Calculated properties

A 2D form of monoclinic W2Mo3S4Se6 (space group Cm) (1L) was studied in rev-vdW-DF2, where its electron affinity equals 4.04 eV.

Within HSE, the (001) surface of monoclinic CaMgF4 (space group C2/c) (7.8 Å slab) is found to have an electron affinity of 1.07 eV.